Within r2SCAN meta-GGA, an Mg-for-Ga substitution at a Ga dangling bond with three N back-bonds near the interface of Si₃N₄ on polar Al₀.₂₅Ga₀.₇₅N surfaces (0.6 Å into the Al0.25Ga0.75N from interface 1, the metal face, (0001), of Al0.25Ga0.75N against Si3N4) (remark: one site in one model; shallow levels aren't counted; the defect moves or rebonds away from this site) is found to have a stable charge with the Fermi level at the VBM of Al0.25Ga0.75N of 0.00 e and a stable charge with the Fermi level at the CBM of Al0.25Ga0.75N of -2 e.